Calculated properties

formula, space group, system, functional, remark, result
L12 ScGa3, Pm-3m, "Sn substituting for Ga, 1 in 24", LDA, doubtful: it includes the strain energy of another functional's geometry, substitutional energy 0.66 eV
NbVN₂, #187, "Sn at the Nb position (Sn_Nb) (site 2 of 2), 1 of 12 replaced", HSE06, -, DOS within ~0.4 eV of E_F 0.214 states/eV per atom
Nb₅Ir₇, #25, "Fe at the Ir position (Fe_Ir) (site 5 of 5), 1 of 14 replaced", HSE06, doubtful: the cell isn't fully relaxed, DOS within ~0.4 eV of E_F 0.587 states/eV per atom; spin polarisation in the vicinity of the Fermi level -1.78 %; total spin moment m_s of the cell 4.855 μB; highest spin magnetic moment among all atomic sites 3.290 μB
RuPtP(110) slab, #216, film thickness 11.8 Å, LDA, -, E_vac − E_F 5.20 eV
Zn2SnSi2O8, C2/m, "neutral Zn-on-Si antisite, 26-atom cell, from the pure elements", r2SCAN+rVV10, -, energy of formation 6.21 eV
Ca₅Au₂(001) slab, #15, film thickness 11.4 Å, HSE12s, -, theoretical energy gap 0.00 eV
HgAlSCl(112̄0) slab, #156, film thickness 5.4 Å, HISS+SOC, -, conduction band minimum below the vacuum level 3.71 eV
Sr2SbNO3, Cmcm, -, r2SCAN, -, effective mass of electrons 0.38 m₀
Ge₃Si₃N₈, #174, "Pb at the Ge position (Pb_Ge), 1 of 6 replaced", PBEsol, -, median optical transition energy 8.244 eV
Y₃Ir₂In₄, #174, "neutral interstitial H atom (Hᵢ), 27-atom supercell, elemental reference states", HSE06, doubtful: it includes the strain energy of another functional's geometry, energy of formation -0.44 eV
Sr4Ca3Au2, C2/m, "neutral N interstitial, 27-atom cell", PBEsol, -, DOS within ~0.4 eV of E_F 0.856 states/eV per atom
TaMo5, P-3m1, "(11-20) surface, 4.5 Å film", PBEsol, -, surface energy 3.06 J m⁻²